DFT results

Calculations on gaseous Nb(NtBu)F3 with PBE0-D3(BJ) yield a Nb-N distance (centre to ligand) of 1.725 Å, a Nb-F distance (centre to ligand) of 1.874 Å, an intrinsic atomic orbital charge on the central Nb of 1.79 e and a Bader charge on the central Nb of 2.70 e.
Calculations on an intermediate of the gas-phase ligand exchange Nb((CH3)3CN)(N(CH3)2)3 + BH3 → NbH((CH3)3CN)(N(CH3)2)2 + BH2N(CH3)2 (total spin 0, having both the existing and the new bonds) with ωB97X-D3(BJ) yield a Nb-N distance (bond that the reaction breaks) of 2.24 Å, a Nb-N Mayer bond order (bond that the reaction breaks) of 0.32, a B-H distance (bond that the reaction breaks) of 1.26 Å, a B-H Mayer bond order (bond that the reaction breaks) of 0.77, a Nb-H distance (bond that the reaction forms) of 2.15 Å and a Nb-H Mayer bond order (bond that the reaction forms) of 0.19.